First-principles data

diamond cubic Si in Fd-3m, C on Si's site next to interstitial Cr, charge 0, spin 2, about Cs symmetry, nucleus: Si with 1 C at 1.94 Å, 3 Si at 2.33 to 2.48 Å and 1 Cr at 2.56 Å, 2.56 Å from the atom with the most spin, mean of 2 alike by PBEsol on HSE06 geometries => Voronoi spin population of the atom 0.052 electrons
4H-SiC, defect pair of Cl substituting for C and O at an interstitial site (Cl_{C}–O_{i}), 4H polytype, charge 0, spin 1/2, on the quasi-cubic site of C, about Cs symmetry, nucleus: C with 4 Si at 1.85 to 1.89 Å, 1.85 Å from the atom with the most spin, mean of 2 alike by r2SCAN on HSE06 geometries => Voronoi spin population of the atom 0.036 electrons
beta-Si3N4, Au substituting for Si (Au_{Si}), charge -2, spin 1/2, about C1 symmetry, nucleus: Si with 4 N at 1.66 to 1.75 Å, 3.17 Å from the atom with the most spin by HSE06 hybrid DFT => Voronoi spin population of the atom 0.004 electrons, integrated s spin density inside the atomic PAW sphere -0.001 electrons, d-orbital spin population in the atom's PAW sphere 0.004 electrons
rutile SnO2, Al substituting for Sn (Al_{Sn}), charge 0, spin 1/2, about C2v symmetry, nucleus: Sn with 6 O at 2.06 to 2.09 Å, 4.86 Å from the atom with the most spin, mean of 4 alike by PBEsol on HSE06 geometries => Voronoi spin population of the atom 0.000 electrons
α-quartz SiO2, defect pair of P substituting for Si and interstitial O (P_{Si}–O_{i}), charge 0, spin 1/2, about C2 symmetry, nucleus: Si with 4 O at 1.60 to 1.64 Å, 4.04 Å from the atom with the most spin, mean of 2 alike by r2SCAN on HSE06 geometries => Voronoi spin population of the atom 0.000 electrons
zinc-blende SiGe in F-43m, vacancy of Ge next to interstitial F, an ordered alloy, charge -1, spin 1, about Cs symmetry, nucleus: Si with 4 Ge at 2.40 to 2.42 Å, 2.42 Å from the atom with the most spin, mean of 2 alike, the lower in isotropic coupling's size of 2 such by DD-PBE0 on HSE06 geometries => Voronoi spin population of the atom 0.053 electrons
monoclinic HfO2 in P21/c, monoclinic, Ta substituting for Hf (Ta_{Hf}), charge -1, spin 1, about C1 symmetry, nucleus: Hf with 7 O at 2.06 to 2.24 Å, 4.04 Å from the atom with the most spin by r2SCAN on HSE06 geometries => Voronoi spin population of the atom 0.010 electrons
anatase TiO2 in I41/amd, tetragonal, Cu substituting for Ti (Cu_{Ti}), charge +2, spin 5/2, about Cs symmetry, nucleus: Ti with 6 O at 1.83 to 2.32 Å, 3.33 Å from the atom with the most spin by DD-PBE0 on HSE06 geometries (remark: a lower, rearranged state exists) => Voronoi spin population of the atom -0.037 electrons